Task: estimate the r2SCAN meta-GGA result for an O atom (bonded to 2 In, 1 Ga and 1 Zn; 3.21 Å from the defect) at an O vacancy holding one H (charge +1; as H on metal; the missing O was bonded to 2 In and 2 Zn; nearest metals Zn at 1.8 Å, In at 2.2 Å, Zn at 2.6 Å, In at 3.1 Å and Ga at 3.1 Å) in non-crystalline In–Ga–Zn oxide with [In]:[Ga]:[Zn] = 3:1:1 (remark: such values missed their lab check; a learned potential made the glass).
Answer: ¹⁷O quadrupole coupling C_Q (eQV_zz/h) 2.93 MHz and η (EFG) 0.03

Q: What does LAK on r²SCAN geometries give for an O atom (bonded to 1 In, 2 Ga and 1 Zn; to 1 In and 2 Ga without the defect; 2.83 Å from the defect) at interstitial H (charge -1; as H on metal; nearest metals Ga at 1.6 Å, In at 2.9 Å, Zn at 2.9 Å, In at 3.1 Å and Zn at 3.1 Å) in a-InGaZnO₄ (low density, 4.75 g/cc) (remark: such values missed their lab check; a learned potential made the glass; the structure isn't a minimum in HSE06; usually not the lowest form at this charge; includes a lasting rearrangement of the glass)?
A: The ¹⁷O quadrupole coupling C_Q (eQV_zz/h) is 3.32 MHz.